Simulation summary

- Na$_3$SiH$_7$ (No. 127): PET-MAD-S 1.6 (machine-learned potential) minimum optical phonon frequency ω$_{min}$ at the Γ point (imaginary modes negative) -227.9 cm^-1
- Zr$_2$TiCo$_3$Cu$_6$ (No. 69), (001) in-plane biaxial strain of +1.6%, no out-of-plane cell relaxation: r²SCAN D(E) averaged from about 0.4 eV below to about 0.4 eV above E$_F$ 0.387 states/eV per atom, strain energy 7.182 meV/atom, average in-plane normal stress (+ tensile, − compressive) 5.296 GPa